| Formula | Symmetry | Method | Cell length a [Å] | Unit-cell parameter c [Å] | Crystallographic density Dx [g cm⁻³] | Mean nearest-neighbour distance [Å] | Minimum nearest-neighbour distance [Å] |
|---|---|---|---|---|---|---|---|
| ordered GaAs0.2Sb0.8 | I-4 | DFT-PBEsol | 9.516 | 6.021 | 5.547 | 2.554 | 2.473 |